First-principles data

baddeleyite-type HfO₂, Bi_Hf center, spin-polarized, total moment 0 μB at charge state +1 and 1 μB at charge state 0; hybrid DFT (HSE06) (remark: one charge is never the lowest (negative U); the host also self-traps holes; such barriers missed their lab check, and real ones can be far lower); hole capture barrier Eb (classical, CCD, initial charge state q = 0): 0.35 eV; Marcus barrier height for hole trapping at the defect with charge 0: 0.24 eV
beta-N₄Si₃, Mg_Si–V_N complex, at the N site with 3 Si neighbors (average distance 1.73 Å), spin moment 0 μB in the -1 charge state and 1 μB in the -2 charge state; DFT (r2SCAN) (remark: such barriers missed their lab check, and real ones can be far lower); classical electron capture barrier at charge -1 from the configuration coordinate diagram: 0.04 eV; Marcus barrier for conduction-band electron capture by the -1 charge state: 0.04 eV; Marcus barrier height for hole trapping at the defect with charge -2: 2.04 eV
A-type La₂O₃, V_La center, spin-polarized, total moment 1 μB at charge state -2 and 0 μB at charge state -3; hybrid DFT (HSE06) (remark: one charge is never the lowest (negative U); such barriers missed their lab check, and real ones can be far lower); classical electron capture barrier at charge -2 from the configuration coordinate diagram: 0.90 eV
InGaZnO4 in P2/m, W on Ga's site, with its cations ordered, net spin 0 μB at charge +3 and 1 μB at charge +2; hybrid DFT (HSE06) (remark: such barriers missed their lab check, and real ones can be far lower); hole capture barrier Eb (classical, CCD, initial charge state q = +2): 0.36 eV
C in Fd-3m, Mo on C's site, net spin 0 μB at charge +2 and 1 μB at charge +1; hybrid DFT (HSE06) (remark: the carrier changes its orbital on the way; such barriers missed their lab check, and real ones can be far lower); hole capture barrier Eb (classical, CCD, initial charge state q = +1): 0.30 eV; Marcus barrier height for hole trapping at the defect with charge +1: 0.16 eV
alpha-quartz SiO2 in P3221, Ga on Si's site next to interstitial H, net spin 1 μB at charge -1 and 0 μB at charge -2, in a metastable form at charge -1; DD-r2SCAN (remark: one charge is never the lowest (negative U); the pair isn't bound at some charges; one vibration describes it poorly; such barriers missed their lab check, and real ones can be far lower); classical electron capture barrier at charge -1 from the configuration coordinate diagram: 0.03 eV; Marcus barrier for conduction-band electron capture by the -1 charge state: 0.01 eV
wurtzite GaN, K_Ga center, spin-polarized, total moment 1 μB at charge state +1 and 2 μB at charge state 0; DD-r2SCAN (remark: the spin is unsure; may be a broken-symmetry spin state; from an extrapolated curve; such barriers missed their lab check, and real ones can be far lower); hole capture barrier Eb (classical, CCD, initial charge state q = 0): 0.07 eV
4H-CSi in P6₃mc, No. 186, Al_Si center, at a hexagonal (h) Si lattice site, total spin moment 1 μB in the 0 charge state and 0 μB in the -1 charge state; HISS (remark: the carrier changes its orbital on the way; from an extrapolated curve; such barriers missed their lab check, and real ones can be far lower); hole capture barrier Eb (classical, CCD, initial charge state q = -1): 0.01 eV